Computed values

1. BiCuW2O8 (P-1), Va_O defect, most favourable growth environment for this defect, position 2i, (x, y, z) = (0.5, 0.73, 0.92): r2SCAN with HSE06 band edges formation energy (charge +2, Fermi level at VBM) 0.87 eV, formation energy (charge +1, Fermi level at VBM) 1.97 eV, formation energy (charge 0, Fermi level at VBM) 3.14 eV, formation energy (charge -1, Fermi level at VBM) 4.60 eV, formation energy (charge -2, Fermi level at VBM) 6.34 eV
2. BaPd(PO4)2 (C2/m), Pd vacancy, in equilibrium with the phases into which the crystal would decompose: r2SCAN with HSE06 band edges formation energy (charge +1, Fermi level at VBM) 6.40 eV, formation energy (charge 0, Fermi level at VBM) 5.97 eV, formation energy (charge -2, Fermi level at VBM) 9.12 eV, formation energy (charge -3, Fermi level at VBM) 11.62 eV, formation energy (charge -4, Fermi level at VBM) 14.36 eV
3. BaDy2PdO5 (P4/mbm), Va_Dy defect, at the chemical potential limit most favorable to the defect: r2SCAN with HSE06 band edges (remark: further charges may be stable) formation energy (charge -1, Fermi level at VBM) 5.17 eV, formation energy (charge -2, Fermi level at VBM) 5.34 eV, formation energy (charge -3, Fermi level at VBM) 6.30 eV
4. CdC4N2H4Cl2 (C2/m), Se_Cl defect, host decomposition products as atomic reservoirs: r2SCAN+rVV10 with HSE06 band edges formation energy (charge +2, Fermi level at VBM) 0.61 eV, formation energy (charge +1, Fermi level at VBM) 0.39 eV, formation energy (charge 0, Fermi level at VBM) 1.86 eV, formation energy (charge -1, Fermi level at VBM) 4.30 eV